formula; symmetry; case; functional; remark; result
CuAgZnBr₄; P1, triclinic; -; DFT-HSE06; -; calculated energy gap 2.82 eV
SbAs₃Te₆; P2₁/m, monoclinic; +3.6% biaxial strain in the (001) plane, other dimensions held; r²SCAN0; -; calculated energy gap 1.35 eV
PbSiGe₂; Pmm2, orthorhombic; +0.75% biaxial strain in the (001) plane; DFT (LDA); -; D(E) averaged from about 0.2 eV below to about 0.2 eV above E_F 0.129 states/eV per atom
NbMn₂Fe; P4/mmm, tetragonal; -; RPA@PBEsol; doubtful: it includes the strain energy of another functional's geometry; formation enthalpy 0.07 eV/atom